Calculated properties

Si(111) covered with hydrogen except at the reacting site, band of the rock of PH2 bonded to Si (one mode per cell) at the reacting site after the step PH3(g) → PH2* + H* (at two neighbouring top atoms (bare Si and bare Si)), A_cell = 1.2 nm² / rev-vdW-DF2 (remark: the product may have lower forms) / harmonic frequency: 670 cm⁻¹
α-cristobalite SiO2(101) with 4.9 single silanols per nm², band of the bend of OH bonded to Si (mixed with the Si-O stretch of OH bonded to Si; 3 modes per cell) at the reacting site after the step O-H* + HfCl4 → O-HfCl3* + HCl, 1.6 nm² cell / rev-vdW-DF2 (remark: such values missed their lab check in r2SCAN+rVV10; the product may have lower forms; less sure, as it couples to atoms that were held) / intensity-weighted band centre (harmonic): 861 cm⁻¹